Calculated properties

We ran RPBE//rev-vdW-DF2 on SiHCl₃(ads) → SiHCl₂(ads) + Cl(ads) on the Mo(111) surface (remark: it probably has a faster way to split; the saddle is mainly another motion than the bond's breaking; the reactant is unbound in this method, so this means little) and found that its barrier height from the adsorbed reactant to the transition state is 0.30 eV.
When the dissociation step *CH₃C(O)CHC(O)O → *CH₃C(CH)O + *CO₂ on the (111) facet of Cu is calculated with r²SCAN+rVV10//rev-vdW-DF2 (remark: the same calculation in rev-vdW-DF2 missed its lab check), the barrier height from the adsorbed reactant to the transition state is 0.86 eV.
When MoNF₄* dissociation to MoF₄* and N* on β-Mo₂N(001) (Mo/N termination) is calculated with optB88-vdW//rev-vdW-DF2 (remark: the same calculation in rev-vdW-DF2 missed its lab check), the barrier height from the adsorbed reactant to the transition state is 1.52 eV.
When the reaction Al(N(CH3)2)I* → Al(N(CH3)2)* + I* on Al-terminated γ-TiAl(110) is calculated with r²SCAN+rVV10//rev-vdW-DF2 (remark: the same calculation in rev-vdW-DF2 missed its lab check; the saddle has no imaginary mode on a rigid slab; the slab's lower magnetic state isn't used; the top lies below the separated reactants or products), the barrier height from the adsorbed reactant to the transition state is 0.80 eV.
We ran RPBE//rev-vdW-DF2 on the reaction CN* → C* + N* on Si/Ti-terminated C54-TiSi2(131) (axes a < b < c) and found that its barrier height from the adsorbed reactant to the transition state is 1.42 eV.
When the MoSi₂(10-11) surface reaction MoOI* → MoI* + O* (hexagonal crystal structure, Si-terminated slab) is calculated with optB88-vdW//rev-vdW-DF2 (remark: the same calculation in rev-vdW-DF2 missed its lab check), the barrier height from the adsorbed reactant to the transition state is 0.50 eV.
When the dissociation step *cyclo[C(CH₂CH₃)(SiCl₂)CHCHCHCH] → *C5H4Et + *SiCl₂ on IrSi(011) (Si-terminated, axes b < a < c) is calculated with RPBE//rev-vdW-DF2, the barrier height from the adsorbed reactant to the transition state is 0.84 eV.
When H transfer from adsorbed CHNH₂ to the Ni/Si-terminated NiSi(010) surface (unit cell with b < a < c) to give CNH₂* and H* is calculated with optB88-vdW//rev-vdW-DF2 (remark: the same calculation in rev-vdW-DF2 missed its lab check), the barrier height from the adsorbed reactant to the transition state is 1.20 eV.
We ran RPBE//rev-vdW-DF2 on SiF* → F* + Si* on W(110) and found that its barrier height from the adsorbed reactant to the transition state is 1.13 eV.
We ran RPBE//rev-vdW-DF2 on the surface reaction CH₂NH_ads → CH₂_ads + NH_ads on TaSi₂(10-12), Si termination (remark: the surface itself rearranges) and found that its barrier height from the adsorbed reactant to the transition state is 1.05 eV and its transition-state energy relative to the gas-phase reactant is -0.14 eV.
We ran RPBE//rev-vdW-DF2 on the reaction Ta(NH)I2* → TaNI2* + H* on N-terminated ε-TaN(10-11) and found that its barrier height from the adsorbed reactant to the transition state is 1.05 eV.
We ran r²SCAN+rVV10//rev-vdW-DF2 on the dissociation step *CF₃C(O)₂CHC(CF₃)O → *CHC(CF₃)O + *CF₃C(O)O on the (0001) facet of Ru (remark: the same calculation in rev-vdW-DF2 missed its lab check) and found that its barrier height from the adsorbed reactant to the transition state is 0.64 eV.
We ran rev-vdW-DF2 on the reaction CHCHCHCHC* → CHCHCHC* + CH* on Ir(111) (remark: this method missed its lab check) and found that its barrier height from the adsorbed reactant to the transition state is 1.13 eV.
We ran rev-vdW-DF2 on CHCCHCO(ads) → CHCCHC(ads) + O(ads) on the Rh(111) surface (remark: this method missed its lab check) and found that its barrier height from the adsorbed reactant to the transition state is 1.66 eV and its transition-state energy relative to the gas-phase reactant is -2.46 eV.
We ran RPBE//rev-vdW-DF2 on the surface reaction N(CH₃)₂_ads → CH₃NCH₂_ads + H_ads on NiAl(110), Al/Ni termination and found that its barrier height from the adsorbed reactant to the transition state is 0.99 eV.
When the ligand detachment step [Al(N(CH₃)₂)(Me-amd)]_ad → [Al(N(CH₃)₂)]_ad + [Me-amd]_ad on the Al/Rh-terminated RhAl(110) slab (Me-amd: N,N'-dimethylacetamidinate) is calculated with RPBE//rev-vdW-DF2, the barrier height from the adsorbed reactant to the transition state is 1.28 eV.
We ran RPBE//rev-vdW-DF2 on the dissociation of adsorbed PO into adsorbed O and P on Si-terminated NbSi₂(10-12) and found that its barrier height from the adsorbed reactant to the transition state is 0.14 eV.
We ran r²SCAN+rVV10//rev-vdW-DF2 on the reaction Ti(N(CH3)2)3* → Ti(N(CH3)2)2* + N(CH3)2* on Si-terminated TiSi(210) (axes b < c < a) (remark: the same calculation in rev-vdW-DF2 missed its lab check) and found that its barrier height from the adsorbed reactant to the transition state is 0.96 eV.
When SiClI₃* -> SiClI₂* + I* on RhSi(011) with the MnP structure, Si-terminated, in the b < a < c setting is calculated with RPBE//rev-vdW-DF2 (remark: a reactant or product has no intact minimum; further bonds break past the saddle; the reactant is unbound in this method, so this means little; the top lies below the separated reactants or products), the barrier height from the adsorbed reactant to the transition state is -0.09 eV.
When the dissociation step *CHCO → *CH + *CO on the (0001) facet of Co is calculated with RPBE//rev-vdW-DF2, the barrier height from the adsorbed reactant to the transition state is 0.37 eV.
When dissociation of adsorbed CH₃N into CH₂N* and H* on Al-terminated θ-CuAl₂(001) is calculated with rev-vdW-DF2 (remark: this method missed its lab check), the barrier height from the adsorbed reactant to the transition state is 1.35 eV.
We ran rev-vdW-DF2 on the elementary step *Hf(NH)I → *Hf(HI)N on the Hf/N-terminated (100) surface of HfN (remark: this method missed its lab check; the program warned about an electronic state) and found that its barrier height from the adsorbed reactant to the transition state is 3.36 eV.
When the splitting of surface-bound AlH(N(CH₃)₂) into surface-bound AlH and N(CH₃)₂ fragments on the Al-terminated (110) face of Al₃Ta is calculated with optB88-vdW//rev-vdW-DF2 (remark: the same calculation in rev-vdW-DF2 missed its lab check), the barrier height from the adsorbed reactant to the transition state is 1.00 eV.
When the surface reaction SiH₃SiHSiH₃_ads → SiH₃SiH_ads + SiH₃_ads on CoSi₂(111), Si termination is calculated with rev-vdW-DF2 (remark: this method missed its lab check; a bond is so stretched that an adsorbate may be little more than its pieces; the saddle has no imaginary mode on a rigid slab), the barrier height from the adsorbed reactant to the transition state is 0.14 eV.
We ran RPBE//rev-vdW-DF2 on cleavage of iodine from surface-bound AlFI₃, with AlFI₂ and I both staying adsorbed, on Al₃Ti(110) terminated by aluminum and found that its barrier height from the adsorbed reactant to the transition state is 0.59 eV.
When the reaction Pt(MeCp)(CH3)3* → Pt(MeCp)(CH3)2* + CH3* on Si-terminated PtSi(011) (axes b < a < c) is calculated with RPBE//rev-vdW-DF2, the barrier height from the adsorbed reactant to the transition state is 0.70 eV and the transition-state energy relative to the gas-phase reactant is 0.77 eV.
We ran RPBE//rev-vdW-DF2 on CH₃N(C)CH₂CH₂N(C)CH₂(a) → CH₃N(C)CH₂CH₂NC(a) + CH₂(a), CoAl(110), Al/Co termination and found that its barrier height from the adsorbed reactant to the transition state is 0.75 eV.
When the splitting of adsorbed CN into C and N adatoms on Si/Ti-terminated Ti₅Si₃(0001) is calculated with RPBE//rev-vdW-DF2 (remark: the program warned about an electronic state), the barrier height from the adsorbed reactant to the transition state is 1.60 eV.
When the Ru(CO)* → Ru* + CO* step on aluminum-terminated RuAl(100) is calculated with r²SCAN+rVV10//rev-vdW-DF2 (remark: the same calculation in rev-vdW-DF2 missed its lab check), the barrier height from the adsorbed reactant to the transition state is 1.99 eV.
When the reaction CHNH* → CNH* + H* on Al/Sc-terminated Al3Sc(111) is calculated with optB88-vdW//rev-vdW-DF2 (remark: the same calculation in rev-vdW-DF2 missed its lab check), the barrier height from the adsorbed reactant to the transition state is 1.61 eV.